First-principles data

Within HISS, N_O near the a-Al2O3/a-InGaZnO4 interface (1.8 Å into the amorphous InGaZnO4 from interface 2, at a site bonded to 2 In + 2 Zn) (remark: one site in one model; includes a wider rearrangement of the stack; not converged with the cell's size; the same calculation in HSE06 missed its lab check) is found to have a defect effective U parameter centered on charge state +1 of -0.13 eV. Within r2SCAN, a Ga atom (bonded to 5 O; to 4 O without the defect; 3.82 Å from the defect) at an O vacancy (charge +2; the missing O was bonded to 1 Ga and 3 Zn; nearest metals Ga at 2.0 Å, Zn at 2.1 Å, Zn at 2.6 Å, Zn at 2.7 Å and Ga at 3.2 Å) in amorphous Ga-Zn-O with Ga:Zn = 1:5 (remark: such values missed their lab check; a learned potential made the glass) is found to have a NQCC C_Q for Ga-71 of 8.3 MHz and an asymmetry parameter of the nuclear quadrupole interaction of 0.54. A substitutional gallium impurity at the molybdenum site (GaMo) in 2H-MoTe2 (in the growth that favours it most, with chemical potentials relative to the elements of -0.88 eV for Ga and -0.82 eV for Mo) was studied in r2SCAN+rVV10 with HSE06 band edges (remark: not converged with the cell's size; not checked against measurements), where its charge-state +1 formation energy (E_F at the VB maximum) equals 2.44 eV. Within HSE06-D3(BJ)//r2SCAN+rVV10, the reaction Zn(C2H5)2(g) → ZnC2H5* + C2H5* (dissociative adsorption; ZnC2H5 goes to the N atom and C2H5 to the Ga atom) at two bonded surface atoms (bare Ga and bare N) on GaN(11-20) (clean surface) (1.14 nm² cell) (remark: not checked against measurements) is found to have a ΔE_ads of the pre-reaction complex (negative when bound) of -1.55 eV and an energy change on forming the product from the separated reactants of -2.22 eV. Within r2SCAN ΔSCF on r2SCAN+rVV10 geometries, a Si atom (bonded to 3 H and N, and to O of the surface) of intact adsorbed trisilylamine on hydroxylated anatase TiO2(001) surface (4.7 terminal OH/nm²) (coverage 0.78 per nm²) (remark: its lab check passed, but had no case like this; the real surface's full reconstruction is left out) is found to have an E_B(Si 2p3/2) (adsorbate-free surface E_vac = 0, calibrated to one experimental line) of 106.61 eV. The tantalum–yttrium complex (TaHf–YHf) in baddeleyite-type HfO2 (charge -1, spin 1/2, about C1 symmetry, nucleus: O with 1 Hf at 2.00 Å, 1 Ta at 2.02 Å and 1 Y at 2.28 Å, 2.02 Å from the atom with the most spin) was studied in PBEsol on HSE06 geometries, where its isotropic ¹⁷O HFCC equals 4.91 MHz, its uniaxial hyperfine constant b of the oxygen-17 nucleus (A∥ = a + 2b) equals -2.92 MHz, its ¹⁷O NQCC equals -1.65 MHz and its ∫(ρ↑ − ρ↓) dV over the atom's Voronoi cell equals 0.038 electrons. Within r2SCAN+rVV10 with HSE06 band edges, a substitutional nitrogen impurity at the sulfur site (NS) in Ge4Se3S (P-1) (an ordered alloy, in the growth that favours it most, with chemical potentials relative to the elements of -1.03 eV for N and -0.6 eV for S) (remark: the defect may not keep this charge in a larger cell; not checked against measurements) is found to have a charge-state +1 formation energy (E_F at the VB maximum) of 2.63 eV. Within harmonic transition-state theory on optB88-vdW//rev-vdW-DF2, the reaction Rh(EtCp)(cod)* + O* → Rh(EtCp)* + cyclo[CH(O)CH2CH2CHCHCH2CH2CH]* on Rh(211) (cod: 1,5-cyclooctadiene) (remark: the same calculation in rev-vdW-DF2 missed its lab check on barriers; an adsorbate's ring lies on the surface, and has nearly left its metal; the barrier may be far too high, as the path may not begin at the reactant's lowest pose; only an estimate, as no saddle converged) is found to have a log₁₀(k_1/s⁻¹), forward step, per site with θ = 1 for each adsorbed reactant, T = 200 °C of -9.8, a log₁₀(k_1/s⁻¹), forward step, per site with θ = 1 for each adsorbed reactant, T = 300 °C of -6.0, a log₁₀(k_1/s⁻¹), forward step, per site with θ = 1 for each adsorbed reactant, T = 400 °C of -3.3 and a log10 of the reverse rate constant in s⁻¹ at 300 °C, per site at unit coverages of -12.8. gaseous SiH3SiH (name: silylsilylene) was studied in binary-encounter-Bethe (BEB) theory on G0W0 levels//ωB97X-D3(BJ) (remark: not checked against measurements), where its total cross section for ionization by electron impact at 10 eV equals 0.301 Å², its total cross section for ionization by electron impact at 12 eV equals 1.02 Å², its total cross section for ionization by electron impact at 15 eV equals 2.67 Å², its total cross section for ionization by electron impact at 20 eV equals 5.19 Å², its total cross section for ionization by electron impact at 30 eV equals 8.14 Å² and its total cross section for ionization by electron impact at 50 eV equals 9.54 Å². the gas-phase reaction Ru(C6H6) + Si(OH)4 → RuH(OSi(OH)3)(C6H6) (second reactant: a molecular model of a silanol, in a model with no Si-H; surface modeled: silica) was studied in r2SCAN-D4//ωB97X-D3(BJ) (ωB97X-V for some structures) (remark: not checked against measurements; the new group bends back onto the metal, which a surface may not allow), where its H(products) − H(reactants) at 298 K equals -212.7 kJ/mol. a freestanding ZrO2 membrane with (011) faces and 8 cation layers, derived from the polar oIII polymorph (Pca2_1) (polar axis c, at -3% biaxial strain, bare) was studied in one-shot HSE06 on r2SCAN+rVV10 orbitals and geometries (remark: not checked against measurements), where its energy of the equally strained parent crystal relative to the unstrained bulk monoclinic (P21/c) phase equals 129.2 meV per cation. Within HSE06, the indium–lithium complex (InGa–LiGa) in β-Ga2O3 (C2/m) (charge -1, spin 1/2, on the Ga site with 4 O at a mean 1.84 Å and the Ga site with 6 O at a mean 2.00 Å, about C1 symmetry, nucleus: Ga with 6 O at 1.92 to 2.07 Å, 1.98 Å from the atom with the most spin) (remark: the isotropic part lacks core polarization) is found to have a gallium-69 hyperfine parameter along the principal axis of weakest coupling of -70.4 MHz, a ⁶⁹Ga principal hyperfine coupling constant (second largest in magnitude) of -70.7 MHz and a ⁶⁹Ga A-tensor eigenvalue of largest magnitude of -72.8 MHz. Within PBE0-D3(BJ)//ωB97X-D3(BJ), the ligand-exchange pathway from HfF4 + BCl3 to HfClF3 + BCl2F in the gas phase (remark: not checked against measurements) is found to have a H(products) − H(reactants) at 298 K of -37.8 kJ/mol. Within RPBE//rev-vdW-DF2, the reaction SiH3Cl* → SiH3* + Cl* on Si-terminated tetragonal MoSi2(112) precovered with 3.6 (Cp) per nm² (1.65 nm² cell) (remark: not checked against measurements; the layer rearranges into a higher form than its reference, and a lower one may exist; the search may have missed a lower arrangement of the layer) is found to have a Δ_rE for separately adsorbed species of 0.35 eV. An In atom (bonded to 6 O; to 5 O without the defect; 2.88 Å from the defect) at interstitial H (charge -1; as a hydroxyl; nearest metals Zn at 2.2 Å, Zn at 2.4 Å, In at 2.5 Å, Zn at 2.7 Å and In at 2.7 Å) in non-crystalline In–Ga–Zn oxide with [In]:[Ga]:[Zn] = 5:1:6 was studied in HSE06 on r2SCAN geometries (remark: such values missed their lab check, which had only other elements; a learned potential made the glass; it may ionize in a larger cell; metals trap two of the electrons, and in HSE06 such forms are almost never as stable as charge +1; the sign means little, as η is near 1), where its ¹¹⁵In quadrupolar coupling constant C_Q equals 231 MHz. Co on Ge's site in diamond-cubic Ge (Fd-3m) (at the measured lattice, charge -2, spin 3/2, about Td symmetry, nucleus: Ge with 4 Ge at 2.44 to 2.45 Å, 6.18 Å from the atom with the most spin, mean of 12 alike) was studied in HSE06 (remark: the isotropic part lacks core polarization), where its ⁷³Ge isotropic HF parameter a equals -2.85 MHz and its ⁷³Ge axial hyperfine parameter b (defined by A∥ = a + 2b) equals -0.17 MHz.